{"formula": "Zn2Mo3O8", "sg": "P63mc", "case": "N atom occupying an O lattice site", "xc": "r²SCAN, against HSE06's band edges", "defect's donor level, below the conduction-band bottom [eV]": 1.92, "defect's acceptor level, above the valence-band top [eV]": 1.39, "defect's deepest level, from the nearer band edge [eV]": 1.39, "peak of the defect's emission [eV]": 0.88, "defect's classical barrier to capture [eV]": 0.30}
{"formula": "ordered In0.125Ga0.875Sb", "sg": "F-43m", "case": "Cl interstitial", "xc": "r²SCAN+rVV10, against HSE06's band edges", "defect's donor level, below the conduction-band bottom [eV]": 0.33, "defect's acceptor level, above the valence-band top [eV]": 0.29, "defect's deepest level, from the nearer band edge [eV]": 0.29}
{"formula": "stannite Cu2ZnSiTe4", "sg": "I-42m", "case": "Cl interstitial", "xc": "r²SCAN+rVV10, against HSE06's band edges", "defect's donor level, below the conduction-band bottom [eV]": 0.83, "defect's acceptor level, above the valence-band top [eV]": 0.43, "defect's deepest level, from the nearer band edge [eV]": 0.43}
{"formula": "CaZnOS", "sg": "P63mc", "case": "N atom occupying an O lattice site", "xc": "r²SCAN, against HSE06's band edges", "defect's donor level, below the conduction-band bottom [eV]": 3.49, "defect's deepest level, from the nearer band edge [eV]": 1.85, "defect's acceptor level, above the valence-band top [eV]": 1.85, "defect's classical barrier to capture [eV]": 0.93, "peak energy of the acceptor's emission [eV]": 1.54}
{"formula": "baddeleyite (ZrO2)", "case": "Sc atom occupying a Zr lattice site", "xc": "r²SCAN, against HSE06's band edges", "defect's donor level, below the conduction-band bottom [eV]": 4.33, "defect's deepest level, from the nearer band edge [eV]": 0.88, "defect's acceptor level, above the valence-band top [eV]": 0.88}
{"formula": "diamond cubic Si", "case": "substitutional Mn atom", "xc": "r²SCAN, against HSE06's band edges", "defect's donor level, below the conduction-band bottom [eV]": 0.86, "defect's acceptor level, above the valence-band top [eV]": 0.83, "defect's deepest level, from the nearer band edge [eV]": 0.31}
{"formula": "pyrite-type SiN2", "case": "vanadium atom occupying a Si lattice site", "xc": "r²SCAN, against HSE06's band edges", "defect's donor level, below the conduction-band bottom [eV]": 5.76, "defect's acceptor level, above the valence-band top [eV]": 2.07, "defect's deepest level, from the nearer band edge [eV]": 2.63}
{"formula": "Y3Ga5O12", "sg": "Ia-3d", "case": "Se interstitial", "xc": "r²SCAN, against HSE06's band edges", "defect's donor level, below the conduction-band bottom [eV]": 2.69, "defect's acceptor level, above the valence-band top [eV]": 3.93, "defect's deepest level, from the nearer band edge [eV]": 2.66}
{"formula": "Ag2HgGeTe2Se2", "sg": "C2", "case": "Ag self-interstitial", "xc": "a hydrogen-like model (on r²SCAN+rVV10's band mass)", "remark": "a hydrogen-like estimate", "defect's donor level, below the conduction-band bottom [eV]": 0.01, "defect's deepest level, from the nearer band edge [eV]": 0.01}
{"formula": "Ba2TiSe4", "sg": "P21/m", "case": "Se vacancy", "xc": "r²SCAN, against HSE06's band edges", "defect's donor level, below the conduction-band bottom [eV]": 0.51}
{"formula": "MgHgSi2As4", "sg": "I-4", "case": "interstitial S", "xc": "r²SCAN, against HSE06's band edges", "defect's donor level, below the conduction-band bottom [eV]": 1.32, "defect's deepest level, from the nearer band edge [eV]": 0.17}
{"formula": "wurtzite ZnO", "case": "S interstitial", "xc": "r²SCAN, against HSE06's band edges", "defect's donor level, below the conduction-band bottom [eV]": 1.27, "defect's deepest level, from the nearer band edge [eV]": 1.26}
{"formula": "Ca2Hf3O8", "sg": "C2/m", "case": "interstitial Cu", "xc": "r²SCAN, against HSE06's band edges", "defect's donor level, below the conduction-band bottom [eV]": 0.96, "defect's acceptor level, above the valence-band top [eV]": 4.87, "defect's deepest level, from the nearer band edge [eV]": 2.13}
{"formula": "NiAs-type BaO", "sg": "P63/mmc", "case": "H interstitial", "xc": "r²SCAN, against HSE06's band edges", "defect's donor level, below the conduction-band bottom [eV]": 0.96, "defect's acceptor level, above the valence-band top [eV]": 2.84, "defect's deepest level, from the nearer band edge [eV]": 0.96, "formation energy of interstitial H⁺ at the valence-band top, from H2 gas [eV]": -1.32}
{"formula": "ZnHfN2", "sg": "P3m1", "case": "Si interstitial", "xc": "r²SCAN, against HSE06's band edges", "defect's donor level, below the conduction-band bottom [eV]": 0.63, "defect's deepest level, from the nearer band edge [eV]": 0.83}
{"formula": "Cd2Ge2AsP3", "sg": "C2", "case": "interstitial Ga", "xc": "r²SCAN, against HSE06's band edges", "defect's donor level, below the conduction-band bottom [eV]": 0.11, "defect's acceptor level, above the valence-band top [eV]": 1.23, "defect's deepest level, from the nearer band edge [eV]": 0.53}
{"formula": "Ge3SiO8", "sg": "P3221", "case": "interstitial Ni", "xc": "r²SCAN, against HSE06's band edges", "defect's donor level, below the conduction-band bottom [eV]": 1.13, "defect's deepest level, from the nearer band edge [eV]": 2.70}
{"formula": "Ga2Al4O9", "sg": "P-3c1", "case": "O self-interstitial", "xc": "r²SCAN, against HSE06's band edges", "defect's donor level, below the conduction-band bottom [eV]": 5.06, "defect's acceptor level, above the valence-band top [eV]": 3.94, "defect's deepest level, from the nearer band edge [eV]": 2.68}
{"formula": "gamma-Ca2GeO4", "case": "Be interstitial", "xc": "r²SCAN, against HSE06's band edges", "defect's donor level, below the conduction-band bottom [eV]": 2.01, "defect's deepest level, from the nearer band edge [eV]": 2.01}
{"formula": "CdZn4Te4Se", "sg": "Imm2", "case": "W atom occupying a Cd lattice site", "xc": "r²SCAN+rVV10, against HSE06's band edges", "defect's donor level, below the conduction-band bottom [eV]": 0.69, "defect's deepest level, from the nearer band edge [eV]": 0.69}
{"formula": "PdGe64", "sg": "R-3m", "case": "Li interstitial", "xc": "a hydrogen-like model (on r²SCAN's band mass)", "remark": "a hydrogen-like estimate", "defect's donor level, below the conduction-band bottom [eV]": 0.00, "defect's deepest level, from the nearer band edge [eV]": 0.00}
{"formula": "Ca4GeN4", "sg": "P21/c", "case": "Cu interstitial", "xc": "r²SCAN, against HSE06's band edges", "defect's donor level, below the conduction-band bottom [eV]": 0.31, "defect's acceptor level, above the valence-band top [eV]": 2.15, "defect's deepest level, from the nearer band edge [eV]": 0.31}
{"formula": "enargite-type Cu3PSe4", "case": "Br interstitial", "xc": "r²SCAN, against HSE06's band edges", "defect's donor level, below the conduction-band bottom [eV]": 0.50, "defect's acceptor level, above the valence-band top [eV]": 1.06, "defect's deepest level, from the nearer band edge [eV]": 0.50}
{"formula": "BaTa6O16", "sg": "Amm2", "case": "vanadium atom occupying a Ta lattice site", "xc": "r²SCAN, against HSE06's band edges", "defect's donor level, below the conduction-band bottom [eV]": 3.32, "defect's acceptor level, above the valence-band top [eV]": 1.92, "defect's deepest level, from the nearer band edge [eV]": 1.78}